- Sc₁₀Ge₄N₃ (I4/mmm, No. 139): DFT (r2SCAN) mean imaginary part of the interband dielectric function from 800 to 2500 nm 22
- PaRuZn2 (P21/m): DFT (r2SCAN) mean imaginary part of the interband dielectric function from 800 to 2500 nm 30